Computed values

r²SCAN+U+rVV10 predicts that CuSiO3 (space group P4/m) has an E_f of -2.1 eV/atom.
r²SCAN+U gives Fe5In3O12 (space group P-31m) an energy gain of noncollinear order over the lowest collinear state of 6.1 meV per magnetic atom, a frozen-geometry noncollinear (NCL) energy gain of 8.1 meV per magnetic atom, an energy gain of noncoplanar order over the lowest coplanar or collinear state of 0.0 meV per magnetic atom, an energy gain of the lowest magnetic state found (collinear or noncollinear) over the trial's own order of 6.1 meV per magnetic atom, a spin-spin angle θ_ij of the nearest noncollinear pair of 119 degrees and a stabilization energy of the lowest collinear or noncollinear state relative to the ferromagnet of 200 meV per magnetic atom.
DFT-r2SCAN gives cubic CdLi2Ge (space group F-43m) (remark: without spin-orbit coupling) a computed bandgap of 0.1 eV.
DFT-HSE06 gives triclinic O34Te16F30 (space group P1) (remark: the magnetic order is undecided) a magnetic moment of 0.0 μB per atom.
r²SCAN+U gives monoclinic ReMo2O8 (space group C2/m) a magnetic moment of 0.0 μB per atom.
DFT-r2SCAN gives Fe2Ni2Ir (space group C2) a magnetic moment of 1.6 μB per atom.
r²SCAN+rVV10 gives Sn2VO4F (space group P21/c) an E_f of -2.2 eV/atom.
DFT-r2SCAN predicts that hexagonal GaFe6Mn (space group P-6m2) has a computed bandgap of 0.0 eV.
DFT-r2SCAN gives orthorhombic CoNaH4 (space group Cmcm) an atomic volume of 8 Å³/atom.
DFT-r2SCAN gives monoclinic Zr3InN5 (space group Cm) a magnetic moment of 0.0 μB per atom.
r²SCAN+U predicts that CuCoO2 (space group I213) has a magnetic moment of 0.0 μB per atom.
r²SCAN+rVV10 predicts that trigonal Y2LaP3 (space group P-3m1) has a magnetic moment of 0.0 μB per atom.